crystal & symmetry & case & functional & energy relative to the unstrained cell [meV/atom] & mean in-plane stress, positive in tension [GPa] \\
\hline
Nb$_4$Rh$_5$V & P4/mmm & (001) plane strained biaxially by +0.75% & PET-OMat-S (machine-learned potential) & 1.328 & 1.819 \\